First-principles data

Calculations on antimony-site palladium (Pd_Sb) in monoclinic BiSbTe3 (P2/m, monoclinic) (chemically ordered alloy, elemental reservoirs (Δμi = 0 for all species)) with rev-vdW-DF2 with HSE06 band edges (remark: an unsure finite-size correction; not checked against measurements) yield a defect formation energy E^f for a mid-gap Fermi level of 0.42 eV and a favored charge state for the Fermi level at the gap center of -1 e. With LAK ΔSCF on r2SCAN geometries, we obtain for the nearest metal to an H on metal at an O vacancy holding one H (charge -1; with two electrons trapped on metals) in a-GaZnO (Ga:Zn = 1:5) (remark: not checked against measurements; a learned potential made the glass; some sites may ionize in a larger cell; some sites aren't minima in HSE06; most sites are probably less stable than at charge +1) a dispersion (1 s.d.) of zinc 2p core-level shifts among the 19 such sites occupied by zinc of 0.29 eV. Calculations on the reaction Ir(MeCp)(cod)* → Ir(MeCp)* + cod* on Ir(111) precovered with 1.2 (MeCp) per nm² (1.61 nm² cell, cod: 1,5-cyclooctadiene) with r2SCAN+rVV10//rev-vdW-DF2 (remark: the same calculation in rev-vdW-DF2 missed its lab check on clean surfaces' barriers; a lower path, on which other bonds change too, may exist; DFT didn't follow the whole path) yield an energy barrier for the surface reaction from the adsorbed initial state of 2.08 eV and an Ea,app (from the gas-phase reactant) of 0.66 eV. With PBEsol at r2SCAN's lattice, we obtain for Si on Y's site next to a vacancy of O in cubic Y2O3 (Ia-3) (charge -3, C1 symmetry) a bond length r(Si–O) in the defect centre of 1.781 angstrom.